Relaxed structures from a DFT study of these cases:
- an O vacancy with added N near the interface of amorphous HfO2 on amorphous SiO2
- an O vacancy near the interface of amorphous HfO2 on amorphous SiO2

They can include metastable forms and reference structures, such as a clean host or a free molecule. Learned potentials proposed many of the starting structures, and made any amorphous part.

A periodic cell (Hf40NO149Si35, charge +3, net moment 2 μB), relaxed in r2SCAN:
225
Lattice="11 0 0 0 11 0 0 0 24.3671" pbc="T T T"
Hf 7.987 7.46 0.032
O 7.184 3.8 0.135
Si 8.065 2.425 0.187
Hf 3.332 10.723 0.217
O 1.345 3.26 0.494
Hf 4.365 7.573 0.839
O 0.997 8.726 0.818
O 7.038 1.329 0.882
O 9.38 2.777 1.135
O 6.238 8.123 1.138
Hf 10.822 4.423 1.194
O 9.102 8.849 1.185
Hf 7.275 10.145 1.336
O 1.695 0.351 1.351
Hf 10.828 10.496 1.535
O 4.099 0.897 1.844
O 8.595 6.271 1.795
O 3.562 9.319 1.85
O 8.932 0.191 2.027
Hf 2.441 2.186 1.984
O 0.6 5.929 2.272
O 3.429 6.746 2.435
O 4.171 3.423 2.499
Hf 5.692 1.954 2.668
O 5.962 10.774 2.893
O 7.355 3.048 3.006
Hf 9.294 7.905 2.982
O 0.018 9.084 3.041
O 0.009 1.137 3.123
Hf 1.57 7.684 3.126
O 7.633 8.971 3.127
Hf 9.16 1.867 3.16
O 1.311 3.417 3.196
O 9.767 4.158 3.219
Hf 7.863 5.002 3.297
Hf 3.772 10.487 3.456
Hf 4.006 5.18 3.624
O 5.957 5.548 3.68
O 2.581 1.089 3.857
Hf 0.337 4.994 4.326
O 10.839 7.099 4.368
O 2.712 8.797 4.417
O 8.059 0.579 4.481
O 2.152 5.977 4.528
O 8.304 6.672 4.469
O 5.252 1.698 4.575
Hf 6.849 9.877 4.657
Hf 1.093 1.911 4.9
O 4.804 10.053 5.068
O 9.949 2.285 5.213
O 3.907 3.94 5.283
O 7.595 4.374 5.505
O 6.163 8.104 5.533
O 4.413 6.32 5.559
O 8.868 9.251 5.558
O 1.292 3.824 5.703
O 0.328 0.144 5.805
Hf 6.495 6.164 5.817
O 10.127 5.264 6.034
Hf 9.304 0.307 6.055
Hf 9.699 7.354 6.094
Hf 4.092 8.374 6.061
Hf 4.422 2.325 6.251
Hf 2.706 5.19 6.533
O 2.513 1.651 6.57
Hf 9.066 3.574 6.622
N 6.367 10.761 6.839
O 8.246 1.7 7.132
O 8.048 6.757 7.107
O 0.359 8.056 7.085
O 5.277 0.307 7.196
O 2.785 9.822 7.336
O 3.065 7.064 7.396
Hf 0.802 10.041 7.397
O 5.81 2.814 7.697
O 3.409 3.762 7.897
O 5.024 8.758 7.911
O 9.73 10.481 7.852
O 0.018 3.012 7.966
O 1.217 5.478 7.976
O 5.829 5.779 8.04
Hf 1.87 2.252 8.466
O 8.772 4.206 8.548
Hf 6.861 1.237 8.626
Hf 1.597 7.354 8.749
O 0.957 0.481 8.823
Hf 7.845 6.089 8.996
Hf 3.963 10.21 9.017
Hf 10.839 4.591 9.233
O 3.584 1.263 9.292
Hf 5.068 4.074 9.269
O 9.835 6.477 9.27
Hf 4.912 7.344 9.331
O 0.411 8.972 9.511
O 3.127 8.443 9.649
O 6.096 10.554 9.595
O 8.52 1.369 9.777
O 6.943 7.677 9.754
Hf 10.095 10.873 9.839
O 3.813 5.77 9.905
O 6.065 2.336 10.163
O 1.408 3.481 10.226
O 6.83 4.769 10.251
O 1.089 6.246 10.478
O 9.067 9.297 10.668
Hf 8.016 3.162 10.775
Hf 10.424 7.691 10.903
O 3.966 3.613 10.985
O 9.915 3.785 10.973
Hf 7.058 9.37 11.053
O 5.103 8.363 11.214
O 3.81 10.559 11.225
O 10.829 0.884 11.279
Hf 4.189 1.641 11.376
Hf 2.589 5.068 11.485
Hf 0.332 2.622 11.948
O 8.977 6.652 11.856
O 7.407 10.988 12.08
Si 4.168 9.295 12.194
O 2.398 1.871 12.32
O 7.808 2.551 12.57
O 0.397 7.905 12.553
O 5.422 1.524 12.86
O 7.292 8.222 12.946
O 1.101 4.366 12.968
O 3.533 5.908 12.97
O 2.968 8.664 13.046
Si 7.006 1.213 13.059
Si 8.427 7.058 13.31
O 5.287 9.749 13.312
O 0.395 1.928 13.809
Si 1.919 1.428 13.866
O 2.075 10.858 13.981
O 7.749 5.864 14.14
Si 0.104 7.637 14.12
Si 6.189 8.673 14.136
O 9.704 4.197 14.232
O 9.495 7.813 14.265
Si 0.297 4.594 14.439
Si 4.357 6.037 14.36
O 5.38 7.319 14.355
Si 2.362 9.352 14.412
O 7.455 0.874 14.557
O 5.111 4.617 14.581
O 0.498 6.176 14.635
O 2.88 2.196 14.875
O 0.995 8.694 14.936
Si 8.454 4.772 15.138
O 7.079 9.362 15.281
O 3.458 9.3 15.59
O 7.268 3.824 15.73
O 3.496 6.306 15.716
O 0.752 3.888 15.805
Si 7.673 10.838 15.761
Si 5.649 3.931 15.966
O 4.994 2.478 16.281
O 9.2 10.903 16.312
Si 3.445 2.023 16.389
O 9.194 5.465 16.392
O 3.126 0.525 16.869
O 0.314 1.44 16.871
O 6.754 0.281 16.992
Si 0.919 2.954 17.119
Si 3.368 9.956 17.078
O 5.108 4.862 17.195
Si 4.227 6.239 17.179
O 2.524 2.931 17.364
O 5.34 7.395 17.404
Si 10.026 0.657 17.506
O 4.73 9.853 17.864
Si 8.966 5.738 17.968
O 2.33 9.098 17.969
O 7.666 6.616 18.145
Si 6.164 10.418 18.202
O 9.167 1.813 18.284
O 3.107 6.515 18.314
O 0.172 3.51 18.448
Si 6.477 7.57 18.549
O 7.038 9.094 18.537
O 10.235 6.526 18.559
O 10.403 10.583 18.668
O 8.708 4.354 18.754
Si 2.595 7.894 19.038
Si 9.71 3.137 19.062
O 6.039 0.394 19.454
O 1.241 7.607 19.812
Si 10.705 7.202 19.938
O 5.943 7.145 20.025
O 3.655 8.373 20.182
Si 9.893 10.169 20.157
O 9.87 8.556 20.281
O 8.426 10.766 20.471
Si 7.055 0.587 20.666
O 9.745 2.938 20.688
O 7.279 2.164 20.826
Si 4.753 7.554 21.04
O 10.574 6.111 21.151
O 10.879 10.818 21.281
Si 8.435 2.924 21.64
O 4.026 6.252 21.68
O 6.288 0.051 21.976
O 7.877 4.391 22.037
O 5.404 8.519 22.202
O 1.046 1.797 22.605
Si 0.413 0.284 22.713
O 2.664 4.067 22.686
O 5.267 4.178 22.717
Si 10.678 6.48 22.719
Si 3.938 5.112 22.835
O 1.026 7.423 22.84
Si 6.106 9.787 22.913
O 8.635 2.118 23.062
O 9.416 7.358 23.12
O 1.697 10.22 23.075
Si 6.741 4.653 23.166
Si 2.074 2.753 23.416
O 6.723 6.191 23.584
Si 1.607 8.626 23.695
O 7.502 9.393 23.661
O 10.717 5.243 23.8
O 3.232 8.593 23.846
O 10.474 0.055 23.986
O 3.188 1.785 24.098
O 5.287 10.335 24.228
O 3.919 5.874 24.262

A periodic cell (Hf40NO149Si35, charge +1), relaxed in r2SCAN:
225
Lattice="11 0 0 0 11 0 0 0 24.3671" pbc="T T T"
O 6.963 3.636 0.072
Hf 3.271 10.754 0.122
Si 7.965 2.347 0.157
Hf 8.013 7.309 0.178
O 1.186 3.228 0.544
O 0.739 8.703 0.577
Hf 4.315 7.602 0.848
O 6.984 1.217 0.871
O 9.263 2.78 1.073
Hf 10.566 4.59 1.13
O 1.616 0.197 1.209
O 6.231 8 1.265
O 8.994 8.675 1.448
Hf 10.757 10.402 1.384
O 8.715 5.761 1.485
Hf 7.206 10.025 1.478
O 3.893 0.915 1.807
O 3.365 9.23 1.827
O 8.921 0.114 2.049
Hf 2.08 2.024 2.048
O 0.66 5.797 2.29
O 3.467 6.696 2.439
Hf 5.582 2.001 2.481
O 4.175 3.466 2.461
O 0.081 1.318 2.711
O 5.733 10.737 2.833
O 7.35 2.997 2.939
O 0.186 9.141 3.015
Hf 9.21 1.864 3.101
Hf 7.923 4.924 3.224
Hf 1.63 7.61 3.166
O 9.819 4.073 3.253
O 7.536 9.216 3.379
Hf 3.622 10.429 3.413
O 1.46 3.344 3.463
Hf 9.316 8.345 3.465
O 6.035 5.573 3.614
Hf 4.074 5.118 3.653
O 2.433 0.946 3.88
Hf 0.431 4.943 4.332
O 8.352 6.705 4.331
O 5.319 1.666 4.386
O 10.931 7.076 4.401
O 2.733 8.695 4.441
O 8.136 0.611 4.514
O 2.244 5.929 4.548
Hf 6.498 10.311 4.752
Hf 1.254 1.981 5.124
O 10.096 2.252 5.167
O 4.514 10.234 5.167
O 4.065 3.9 5.355
O 9.359 9.144 5.403
O 7.658 4.426 5.451
O 4.546 6.375 5.548
O 6.16 8.346 5.49
Hf 6.611 6.361 5.613
O 0.438 0.163 5.858
O 1.391 3.892 5.855
Hf 9.42 0.285 6.038
O 10.206 5.229 6.026
Hf 4.123 8.419 6.131
Hf 4.73 2.15 6.228
Hf 9.913 7.247 6.225
O 2.664 1.697 6.613
Hf 9.079 3.557 6.576
Hf 2.869 5.152 6.584
N 6.274 0.406 6.666
O 8.086 6.82 7.038
O 8.466 1.7 7.144
O 0.526 7.985 7.141
O 2.8 9.745 7.41
O 5.01 0.443 7.48
O 3.219 7.03 7.457
Hf 0.845 10.004 7.455
O 5.959 2.959 7.684
O 9.738 10.371 7.817
O 5.118 8.78 7.93
O 0.087 3.02 7.98
O 3.468 3.788 8.027
O 1.316 5.492 8.017
O 5.861 5.812 8.143
Hf 6.862 1.208 8.451
Hf 1.96 2.284 8.49
O 8.83 4.245 8.461
O 0.925 0.52 8.791
Hf 1.754 7.354 8.816
Hf 7.851 6.074 8.941
Hf 4.082 10.277 9.029
Hf 10.883 4.611 9.195
O 9.86 6.509 9.198
Hf 5.126 4.098 9.291
O 3.491 1.273 9.429
Hf 4.984 7.378 9.354
O 0.5 8.957 9.504
O 6.189 10.525 9.628
O 8.536 1.33 9.743
O 3.237 8.487 9.7
O 7.024 7.666 9.786
Hf 10.092 10.955 9.799
O 3.821 5.84 9.965
O 6.027 2.311 10.144
O 1.44 3.522 10.256
O 6.93 4.739 10.259
O 1.101 6.263 10.5
O 9.134 9.347 10.648
Hf 8.016 3.078 10.75
Hf 10.449 7.713 10.847
O 9.91 3.768 10.925
O 4.012 3.67 11.047
Hf 7.125 9.392 11.027
O 10.852 0.898 11.285
O 5.192 8.373 11.28
O 3.93 10.598 11.265
Hf 4.236 1.69 11.399
Hf 2.62 5.097 11.494
O 8.987 6.693 11.822
Hf 0.344 2.652 11.914
Si 4.23 9.317 12.214
O 7.415 10.95 12.181
O 2.412 1.897 12.331
O 0.385 7.898 12.536
O 7.847 2.515 12.575
O 5.444 1.556 12.916
O 1.103 4.379 12.982
O 3.533 5.947 13.014
O 7.298 8.232 12.982
O 2.962 8.709 12.997
Si 7.015 1.21 13.104
Si 8.425 7.055 13.276
O 5.264 9.751 13.417
O 0.392 1.984 13.807
Si 1.904 1.456 13.852
O 2.01 10.882 13.981
O 7.743 5.83 14.07
Si 0.094 7.62 14.095
Si 6.21 8.68 14.173
O 9.709 4.184 14.256
O 9.487 7.776 14.266
Si 0.303 4.587 14.443
Si 4.365 6.055 14.391
O 5.413 7.316 14.434
Si 2.326 9.37 14.355
O 7.407 0.916 14.637
O 5.097 4.618 14.604
O 0.496 6.172 14.646
O 2.87 2.189 14.892
O 0.977 8.69 14.902
Si 8.438 4.778 15.107
O 7.091 9.38 15.331
O 3.41 9.308 15.544
O 7.264 3.829 15.73
O 0.751 3.918 15.841
O 3.499 6.302 15.753
Si 7.7 10.85 15.794
Si 5.645 3.916 15.97
O 9.265 10.925 16.232
O 5.003 2.453 16.284
Si 3.447 2.013 16.393
O 9.136 5.53 16.353
O 3.121 0.525 16.899
O 0.354 1.454 16.861
Si 3.382 9.95 17.026
O 6.92 0.261 17.138
Si 0.942 2.967 17.135
O 5.095 4.824 17.217
Si 4.215 6.202 17.214
O 2.548 2.942 17.374
Si 10.048 0.673 17.451
O 5.327 7.346 17.477
O 4.814 9.834 17.668
Si 8.965 5.754 17.937
O 2.385 9.095 17.965
O 9.184 1.825 18.227
O 7.655 6.583 18.224
Si 6.179 10.367 18.238
O 3.086 6.485 18.343
O 0.201 3.482 18.489
O 10.242 6.564 18.483
Si 6.45 7.51 18.63
O 7.001 9.032 18.64
O 10.385 10.582 18.605
O 8.743 4.355 18.701
Si 9.709 3.127 19.048
Si 2.601 7.89 19.038
O 5.91 0.265 19.534
O 1.22 7.634 19.775
Si 10.677 7.237 19.878
O 5.904 7.059 20.092
Si 9.852 10.198 20.092
O 3.671 8.382 20.17
O 9.841 8.588 20.219
O 8.375 10.775 20.391
Si 6.98 0.516 20.7
O 9.638 2.911 20.666
O 7.165 2.105 20.815
O 10.453 6.156 21.077
Si 4.708 7.527 21.079
O 10.827 10.886 21.189
Si 8.326 2.881 21.62
O 3.884 6.266 21.668
O 7.76 4.339 22.027
O 6.332 10.95 22.062
O 5.389 8.455 22.25
Si 0.337 0.328 22.643
O 0.885 1.87 22.589
Si 10.616 6.543 22.644
O 0.967 7.491 22.63
O 2.529 4.106 22.743
O 5.14 4.217 22.666
Si 3.81 5.137 22.844
O 8.541 2.062 23.025
Si 6.124 9.687 23.01
O 1.639 10.273 22.953
O 9.356 7.382 23.148
Si 6.623 4.611 23.163
Si 1.925 2.78 23.457
O 6.697 6.131 23.638
Si 1.52 8.666 23.554
O 10.747 5.293 23.683
O 3.128 8.617 23.802
O 7.487 9.29 23.796
O 10.363 0.031 23.874
O 3.069 1.736 23.946
O 3.849 5.929 24.244
O 5.233 10.188 24.298

A periodic cell (Hf40NO149Si35, charge +3), relaxed in r2SCAN:
225
Lattice="11 0 0 0 11 0 0 0 24.3671" pbc="T T T"
Hf 8 7.47 0.054
Si 8.16 2.345 0.184
O 7.271 3.722 0.19
Hf 3.355 10.674 0.28
O 1.4 3.242 0.52
O 0.927 8.684 0.682
O 7.187 1.23 0.917
Hf 4.396 7.557 0.94
O 9.504 2.671 1.103
Hf 10.881 4.451 1.133
O 6.268 8.154 1.247
O 1.619 0.344 1.324
O 9.115 8.799 1.253
Hf 10.842 10.35 1.251
Hf 7.346 10.126 1.468
O 8.524 6.271 1.806
O 4.122 0.821 1.91
O 3.578 9.309 1.911
Hf 2.478 2.129 2.025
O 9.126 0.112 2.124
O 0.7 5.884 2.22
O 4.172 3.353 2.529
O 3.428 6.714 2.511
Hf 5.712 1.906 2.749
O 9.764 4.221 3.03
O 6.056 10.797 3.016
O 7.406 2.958 3.051
Hf 9.246 7.761 3.062
O 0.021 9.091 3.087
Hf 9.263 2.042 3.155
O 1.326 3.308 3.247
Hf 7.802 4.959 3.311
Hf 1.641 7.525 3.273
O 7.775 9.1 3.3
O 0.026 0.99 3.353
O 5.92 5.5 3.593
Hf 3.861 10.459 3.568
Hf 3.999 5.086 3.689
O 2.605 1.02 3.904
O 10.835 6.954 4.324
Hf 0.285 4.825 4.38
Hf 10.079 10.451 4.359
O 8.415 0.541 4.497
O 8.269 6.577 4.465
O 2.785 8.79 4.459
O 5.282 1.691 4.629
O 2.12 5.92 4.567
Hf 6.981 9.971 4.941
Hf 1.146 1.916 5.01
O 10.141 2.705 5.006
O 4.923 10.111 5.217
O 3.923 3.914 5.338
O 9.199 8.911 5.296
O 7.595 4.366 5.464
O 4.454 6.334 5.535
O 6.273 8.119 5.554
O 0.319 0.061 5.773
O 1.373 3.825 5.779
Hf 6.523 6.131 5.857
O 10.136 5.186 6.061
Hf 4.178 8.369 6.111
Hf 9.791 7.149 6.181
Hf 4.419 2.209 6.375
O 2.417 1.603 6.642
Hf 9.017 3.382 6.638
Hf 2.743 5.163 6.589
O 8.009 1.74 6.972
O 0.41 8.007 7.049
O 8.043 6.773 7.116
N 7.841 10.556 7.247
O 2.703 9.797 7.337
O 3.104 7.058 7.404
Hf 0.802 9.988 7.396
O 4.964 0.546 7.5
O 5.782 3.003 7.646
O 8.949 10.211 7.713
O 10.881 3.064 7.916
O 5.045 8.784 7.894
O 3.32 3.691 7.952
O 1.217 5.488 8.005
O 5.803 5.822 8.028
Hf 6.678 1.18 8.392
Hf 1.732 2.273 8.481
O 8.69 4.226 8.526
O 0.476 0.559 8.599
Hf 1.64 7.369 8.768
Hf 7.775 6.087 9.004
Hf 4.023 10.35 8.971
Hf 10.738 4.625 9.201
O 9.779 6.512 9.225
Hf 5.014 4.09 9.275
Hf 4.865 7.4 9.35
O 0.334 9.02 9.369
O 3.18 1.22 9.45
O 3.127 8.511 9.619
O 8.412 1.351 9.662
O 6.019 10.517 9.672
O 6.9 7.681 9.778
Hf 9.908 10.99 9.834
O 3.74 5.813 9.882
O 5.901 2.297 10.085
O 1.288 3.511 10.211
O 6.755 4.76 10.249
O 1.042 6.324 10.49
O 8.999 9.321 10.605
Hf 7.905 3.103 10.664
O 9.805 3.769 10.921
Hf 10.374 7.757 10.855
O 3.876 3.645 10.992
Hf 6.989 9.385 11.063
O 10.715 0.877 11.276
O 5.054 8.329 11.267
O 3.812 10.58 11.251
Hf 4.102 1.665 11.396
Hf 2.53 5.103 11.477
O 8.972 6.694 11.841
Hf 0.226 2.649 11.939
O 7.414 10.994 12.094
Si 4.139 9.313 12.208
O 2.293 1.884 12.322
O 7.753 2.556 12.493
O 0.312 8.057 12.518
O 5.376 1.537 12.849
O 1.041 4.37 12.925
Si 6.963 1.231 13.032
O 3.468 5.939 12.973
O 7.259 8.23 12.953
O 2.933 8.703 13.074
Si 8.402 7.079 13.295
O 5.268 9.768 13.32
O 0.301 1.957 13.804
Si 1.824 1.449 13.865
O 1.976 10.881 14.007
O 7.721 5.878 14.115
Si 0.058 7.699 14.078
Si 6.166 8.692 14.14
O 9.67 4.209 14.201
O 9.452 7.835 14.268
Si 0.254 4.633 14.395
Si 4.312 6.069 14.353
O 5.345 7.343 14.369
Si 2.316 9.386 14.432
O 7.397 0.93 14.546
O 0.464 6.217 14.524
O 5.064 4.644 14.561
O 2.805 2.201 14.872
O 0.96 8.698 14.95
Si 8.418 4.782 15.106
O 7.051 9.402 15.28
O 3.413 9.348 15.613
O 7.232 3.835 15.696
O 3.465 6.331 15.723
Si 7.644 10.886 15.735
O 0.735 3.965 15.772
Si 5.614 3.95 15.935
O 4.95 2.5 16.247
O 9.184 10.966 16.249
Si 3.403 2.047 16.375
O 9.17 5.459 16.365
O 0.293 1.511 16.813
O 3.094 0.563 16.909
O 6.764 0.32 17.001
Si 0.899 3.021 17.079
Si 3.355 9.994 17.105
O 5.103 4.886 17.174
Si 4.217 6.258 17.174
O 2.5 2.987 17.338
Si 10.014 0.711 17.44
O 5.317 7.427 17.409
Si 8.949 5.756 17.936
O 4.733 9.901 17.868
O 2.352 9.118 18.022
O 7.65 6.636 18.107
Si 6.175 10.445 18.203
O 9.165 1.847 18.261
O 3.114 6.519 18.331
O 0.155 3.563 18.415
O 10.221 6.557 18.512
Si 6.472 7.593 18.535
O 7.042 9.113 18.527
O 10.41 10.61 18.573
O 8.695 4.387 18.754
Si 9.704 3.171 19.039
Si 2.61 7.892 19.065
O 6.076 0.394 19.479
O 1.24 7.589 19.808
Si 10.693 7.226 19.892
O 5.964 7.164 20.022
Si 9.948 10.209 20.074
O 3.654 8.341 20.242
O 9.889 8.601 20.227
O 8.51 10.832 20.461
Si 7.109 0.598 20.672
O 9.761 2.961 20.666
O 7.294 2.182 20.841
O 10.503 6.151 21.113
Si 4.795 7.547 21.069
O 0.021 10.843 21.137
Si 8.469 2.928 21.64
O 4.119 6.229 21.737
O 6.386 0.036 21.996
O 7.921 4.383 22.093
O 5.462 8.515 22.226
Si 0.519 0.266 22.59
O 1.149 1.778 22.601
O 2.74 4.05 22.741
Si 10.687 6.494 22.676
O 1.081 7.386 22.747
O 5.322 4.139 22.813
Si 4.009 5.1 22.9
Si 6.144 9.796 22.947
O 8.696 2.09 23.041
O 1.77 10.185 23.018
Si 6.801 4.606 23.245
O 9.468 7.392 23.174
Si 2.151 2.729 23.458
Si 1.658 8.583 23.612
O 10.744 5.236 23.73
O 6.766 6.14 23.68
O 7.513 9.401 23.747
O 10.479 10.998 23.791
O 3.256 8.545 23.911
O 3.237 1.752 24.171
O 5.268 10.348 24.211
O 3.976 5.872 24.326

A periodic cell (Hf40NO149Si35, charge +3, net moment 2 μB), relaxed in r2SCAN:
225
Lattice="11 0 0 0 11 0 0 0 24.3671" pbc="T T T"
Hf 7.992 7.463 0.06
Si 8.154 2.339 0.186
O 7.265 3.716 0.192
Hf 3.344 10.672 0.276
O 1.392 3.242 0.519
O 0.914 8.688 0.691
O 7.177 1.224 0.914
Hf 4.384 7.554 0.931
O 9.496 2.659 1.11
Hf 10.87 4.448 1.131
O 6.255 8.148 1.236
O 1.611 0.345 1.325
O 9.104 8.803 1.258
Hf 10.829 10.356 1.266
Hf 7.334 10.12 1.462
O 8.524 6.271 1.81
O 4.113 0.818 1.906
O 3.563 9.305 1.908
Hf 2.471 2.129 2.022
O 9.105 0.109 2.147
O 0.697 5.875 2.215
O 4.168 3.35 2.521
O 3.424 6.711 2.506
Hf 5.703 1.905 2.741
O 9.76 4.213 3.03
O 6.042 10.792 3.014
O 7.399 2.951 3.054
Hf 9.237 7.769 3.072
O 0.014 9.101 3.091
Hf 9.251 2.041 3.166
O 1.323 3.305 3.248
Hf 7.8 4.957 3.314
Hf 1.635 7.527 3.263
O 7.73 9.075 3.288
O 0.017 0.987 3.353
O 5.916 5.493 3.593
Hf 3.846 10.456 3.563
Hf 3.995 5.083 3.687
O 2.597 1.019 3.903
O 10.837 6.957 4.316
Hf 0.284 4.83 4.372
Hf 10.08 10.458 4.378
O 8.398 0.521 4.533
O 8.27 6.57 4.465
O 2.777 8.784 4.455
O 5.278 1.688 4.621
O 2.118 5.92 4.559
Hf 6.951 9.954 4.914
Hf 1.142 1.922 5.01
O 10.136 2.7 5.009
O 4.908 10.107 5.212
O 3.903 3.899 5.326
O 9.203 8.889 5.257
O 7.6 4.365 5.466
O 4.448 6.306 5.545
O 6.244 8.095 5.512
O 0.322 0.063 5.785
O 1.365 3.828 5.777
Hf 6.525 6.12 5.859
O 10.153 5.202 6.057
Hf 4.176 8.356 6.104
Hf 9.8 7.151 6.187
Hf 4.413 2.205 6.363
O 2.417 1.607 6.643
Hf 2.737 5.165 6.583
Hf 9.036 3.393 6.657
O 0.411 8.032 7.049
O 8.038 1.8 7.054
O 8.044 6.777 7.112
N 7.786 10.201 7.209
O 2.73 9.813 7.33
O 3.087 7.066 7.387
Hf 0.834 10.002 7.407
O 4.994 0.547 7.483
O 5.767 3.01 7.638
O 8.899 10.086 7.767
O 10.898 3.08 7.931
O 5.049 8.771 7.885
O 3.317 3.704 7.952
O 1.216 5.499 8.004
O 5.81 5.828 8.034
Hf 6.689 1.216 8.381
Hf 1.744 2.288 8.485
O 0.495 0.572 8.605
O 8.713 4.249 8.55
Hf 1.648 7.375 8.772
Hf 7.789 6.101 9.005
Hf 4.053 10.355 8.958
Hf 10.752 4.643 9.216
O 9.794 6.536 9.219
Hf 5.02 4.107 9.266
O 3.206 1.228 9.44
Hf 4.879 7.408 9.357
O 0.358 9.03 9.376
O 3.141 8.519 9.613
O 6.052 10.527 9.647
O 8.416 1.347 9.683
Hf 9.921 0.006 9.828
O 6.913 7.693 9.78
O 3.742 5.825 9.878
O 5.924 2.309 10.057
O 1.303 3.517 10.223
O 6.761 4.771 10.249
O 1.048 6.321 10.49
O 9.023 9.343 10.631
Hf 7.919 3.118 10.663
O 9.818 3.777 10.935
Hf 10.383 7.773 10.855
O 3.892 3.654 10.987
Hf 7.009 9.399 11.056
O 3.834 10.59 11.243
O 10.727 0.878 11.273
O 5.07 8.345 11.267
Hf 4.103 1.673 11.391
Hf 2.539 5.107 11.478
O 8.974 6.704 11.829
Hf 0.234 2.653 11.944
O 7.401 0.002 12.103
Si 4.151 9.324 12.207
O 2.303 1.887 12.323
O 7.758 2.565 12.491
O 0.328 8.042 12.518
O 5.378 1.558 12.843
O 1.05 4.371 12.932
Si 6.962 1.245 13.034
O 3.478 5.945 12.972
O 7.264 8.24 12.951
O 2.938 8.712 13.062
Si 8.405 7.084 13.286
O 5.265 9.777 13.333
O 0.309 1.956 13.805
Si 1.833 1.452 13.868
O 1.989 10.886 14.007
O 7.728 5.878 14.102
Si 0.065 7.696 14.078
Si 6.172 8.7 14.14
O 9.677 4.21 14.204
O 9.459 7.835 14.26
Si 0.261 4.634 14.403
Si 4.321 6.074 14.353
O 5.356 7.347 14.37
Si 2.322 9.387 14.426
O 0.471 6.217 14.537
O 7.391 0.944 14.551
O 5.071 4.648 14.56
O 2.812 2.21 14.873
O 0.964 8.703 14.944
Si 8.423 4.787 15.102
O 7.059 9.41 15.279
O 3.414 9.343 15.61
O 7.237 3.841 15.695
O 3.473 6.335 15.721
Si 7.647 10.895 15.735
O 0.738 3.963 15.78
Si 5.619 3.953 15.934
O 4.957 2.502 16.247
O 9.19 10.975 16.244
Si 3.409 2.049 16.375
O 9.169 5.472 16.361
O 0.3 1.509 16.82
O 3.098 0.563 16.9
O 6.776 0.323 17.009
Si 0.906 3.019 17.086
Si 3.357 9.993 17.099
O 5.105 4.887 17.174
Si 4.22 6.259 17.174
O 2.507 2.986 17.343
Si 10.017 0.712 17.441
O 5.322 7.426 17.413
Si 8.954 5.76 17.934
O 4.739 9.9 17.854
O 2.355 9.122 18.022
O 7.656 6.64 18.115
Si 6.177 10.446 18.203
O 9.168 1.849 18.261
O 3.114 6.521 18.328
O 0.162 3.56 18.423
O 10.228 6.558 18.509
Si 6.475 7.593 18.54
O 7.041 9.114 18.534
O 10.405 10.609 18.574
O 8.701 4.389 18.747
Si 9.707 3.172 19.041
Si 2.61 7.894 19.064
O 6.064 0.393 19.48
O 1.241 7.592 19.809
Si 10.694 7.227 19.891
O 5.965 7.161 20.026
Si 9.939 10.208 20.075
O 3.657 8.341 20.239
O 9.887 8.6 20.225
O 8.499 10.828 20.456
Si 7.099 0.595 20.673
O 9.754 2.962 20.668
O 7.287 2.178 20.844
O 10.5 6.151 21.11
Si 4.792 7.542 21.069
O 0.003 10.845 21.144
Si 8.462 2.926 21.641
O 4.113 6.223 21.731
O 6.377 0.03 21.996
O 7.912 4.38 22.094
O 5.454 8.507 22.231
Si 0.5 0.267 22.598
O 1.133 1.778 22.604
O 2.731 4.045 22.735
Si 10.674 6.493 22.675
O 5.314 4.135 22.814
O 1.065 7.388 22.753
Si 4 5.095 22.895
Si 6.136 9.79 22.948
O 8.692 2.089 23.043
O 1.752 10.186 23.023
Si 6.793 4.601 23.248
O 9.453 7.388 23.171
Si 2.14 2.727 23.456
Si 1.641 8.584 23.618
O 10.73 5.233 23.727
O 6.758 6.134 23.685
O 7.506 9.397 23.748
O 10.464 0 23.803
O 3.24 8.546 23.908
O 3.227 1.749 24.167
O 5.259 10.343 24.212
O 3.963 5.869 24.319
